Calculated properties

- amorphous Al2O3 surface with OH at an areal density of 7.2 nm⁻², O atom (bonded to S, and to Al of the surface) of intact adsorbed MeSO3H, areal coverage of 0.90 per square nanometer: r2SCAN+rVV10 (remark: one small patch, and a learned potential made the glass; the surface is metastable, as it has a lower form; at best metastable, as a reacted form is lower) bond length O-S 1.48 Å, bond length O-Al (to the surface) 1.93 Å, height above the adsorbate-free surface's top heavy atom -0.1 Å
- pristine p(2×2)-reconstructed Si(100) with buckled dimers, O atom (bonded to S, and to Si of the surface; one of 2 alike) of intact adsorbed SO2, areal coverage of 0.85 per square nanometer: r2SCAN+rVV10 bond length O-S 1.65 Å, bond length O-Si (to the surface) 1.71 Å, height above the adsorbate-free surface's top heavy atom 1.3 Å
- Mo(110) with one threefold-site O atom per two top-layer Mo atoms (2×1 periodicity), O atom (in CH3O3S; bonded to S; accepting an H bond from O) of reacted MeSO3H (split into CH3O3S (on Mo) and H (on O)), areal coverage of 0.89 per square nanometer: r2SCAN+rVV10 (remark: other products may be lower) bond length O-S 1.44 Å, hydrogen-bond length from H to its acceptor (accepted from O) 1.94 Å, height above the adsorbate-free surface's top heavy atom 2.4 Å
- bare NiAl (110) substrate, O atom (in OS; bonded to S, and to Al of the surface) of reacted SOCl2 (split into OS (on Al and Ni) and 2 × Cl (on Al and Ni)), areal coverage of 1.08 per square nanometer: r2SCAN+rVV10 (remark: other products may be lower) bond length O-S 1.65 Å, bond length O-Al (to the surface) 1.79 Å, height above the adsorbate-free surface's top heavy atom 1.8 Å
- bare NiSi(010), in the setting Pnma, whose b is the shortest axis, O atom (bonded to S, and to Si of the surface) of intact adsorbed SOCl2, coverage 0.89 per nm²: r2SCAN+rVV10 (remark: the thin slab distorts; the surface is metastable, as it has a lower form; at best metastable, as a reacted form is lower) bond length O-S 1.58 Å, bond length O-Si (to the surface) 1.74 Å, height above the adsorbate-free surface's top heavy atom 1.6 Å
- hydroxyl-covered monoclinic HfO2(-111) with OH densities of 2.3 nm⁻² (terminal) and 2.3 nm⁻² (bridging), O atom (bonded to S, and to Hf of the surface; one of 2 alike) of intact adsorbed MeSO3H, areal coverage of 0.76 per square nanometer: r2SCAN+rVV10 (remark: at best metastable, as a reacted form is lower) bond length O-S 1.45 Å, bond length O-Hf (to the surface) 2.39 Å, height above the adsorbate-free surface's top heavy atom 0.5 Å